* CH3-terminated amorphous SiO2 (4.1 Si-CH3 nm⁻²), surface O atom (bonded to Si, and to Hf of the adsorbate; 0.5 Å below the adsorbate-free surface's top heavy atom) beside reacted HfCl4 (split into Cl3Hf (on O) and Cl (on Si)), adsorbate coverage of 0.69 per nm²: r²SCAN+rVV10 (remark: one small patch, and a learned potential made the glass; other products may be lower) d_O-Si 1.64 Å, O(surface)-Hf(adsorbate) bond distance 1.89 Å
* Si(100)-(2×1) with the dangling bond of every dimer atom saturated by one H, O atom (bonded to 2 Si of the surface) of reacted RuO4 (split into O2Ru (on Si) and 2 × O (on Si)), adsorbate coverage of 0.85 per nm²: r²SCAN+rVV10 (remark: other products may be lower) O–Si bond length to the surface 1.66 Å, height z (z = 0 at the top heavy atom of the adsorbate-free surface) 0.1 Å